Crystal & Space group & System & Theory & Remark & Result \\
\hline
alpha-Si3N4 & P31c & interstitial Ta, in the growth that favours it most, with chemical potentials relative to the elements of -0.8 eV for Ta & r²SCAN with HSE06 band edges & a lower state may be missing; not checked against measurements & energy of formation for net charge +2 with the electron chemical potential at the VBM 0.57 eV; energy of formation for net charge +1 with the electron chemical potential at the VBM 3.35 eV; energy of formation for net charge 0 with the electron chemical potential at the VBM 8.25 eV; energy of formation for net charge -1 with the electron chemical potential at the VBM 12.78 eV; energy of formation for net charge -2 with the electron chemical potential at the VBM 17.93 eV; energy of formation for net charge -3 with the electron chemical potential at the VBM 23.58 eV \\
unimolecular decomposition LaCl2I⁻ → Cl + LaClI⁻ in vacuum & - & - & ωB97M-V//ωB97X-D3(BJ) & not checked against measurements & E_diss at 0 K 5.55 eV \\
sinoite (Si2N2O) & - & copper dopant on a silicon site (CuSi), most stable geometry for each charge state & HSE06 & not checked against measurements & (−/2−) double acceptor level above the valence band 2.58 eV; pressure coefficient of ε(-1/-2) − E_V 34 meV/GPa; rate of change with pressure of E_C − E_T for the (-1/-2) level 24 meV/GPa \\
freestanding HfO2 membrane with (112) faces and 8 cation layers, derived from the tetragonal P42/nmc polymorph & - & orientation given for a 3.6 × 3.6 × 5.2 Å bulk cell, each surface carrying 3 adsorbed H2O per 36 Å² & r²SCAN+rVV10 & not checked against measurements; it may have no barrier to the lower form; only metastable & bulk-referenced out-of-plane strain between cation planes 1 and 2 (labeled from the surface, two-face average) -7.8 %; bulk-referenced out-of-plane strain between cation planes 2 and 3 (labeled from the surface, two-face average) 7.9 %; bulk-referenced out-of-plane strain between cation planes 3 and 4 (labeled from the surface, two-face average) -1.7 %; bulk-referenced out-of-plane strain between cation planes 4 and 5 (labeled from the surface, two-face average) 3.2 % \\
isolated neutral Sr–Te diatomic system & - & energies in the center-of-mass system, collision at zero impact parameter, lowest state found & scalar-relativistic MP2 & not checked against measurements & r_min at 1000 eV 0.700 Å; r_min at 3000 eV 0.4919 Å \\
wurtzite AlN co-doped with Mg (8.33% of cation sites) and Si (8.33% of cation sites) & - & cell and ions relaxed to zero stress, one Al40Mg4Si4N48 SQS cell, single ferroelectric domain & r²SCAN+rVV10 & - & clamped-ion piezoelectric constant e33 -0.41 C m⁻²; internal-relaxation part of the piezoelectric stress coefficient e33 1.90 C m⁻²; clamped-ion elastic stiffness C33 470 GPa \\
the product complex of the gas-phase reaction SiCl3(CH2CH2CH3) + Si(O)(OSiH3)3 → SiCl3(CHCH2CH3) + Si(OH)(OSiH3)3 & - & doublet; second reactant: a molecular model of a non-bridging oxygen, which is an Si-O radical; surface modeled: silica & PBE0-D3(BJ)//ωB97X-D3(BJ) & not checked against measurements & H_rel (298 K, separated reactants as zero) -129.5 kJ/mol \\
clean Pt(111) & - & reaction Hf(OtBu)4 → C16H35HfO4* + H* (by C-H scission; Hf(OtBu)4 = tetrakis(tert-butoxo)hafnium), slab cell with a surface area of 1.67 nm² & r²SCAN+rVV10 & this method missed its lab check on barriers; its electronic state is in doubt & activation barrier from the adsorbed state 0.67 eV; ΔE‡ relative to the separated reactants -2.12 eV \\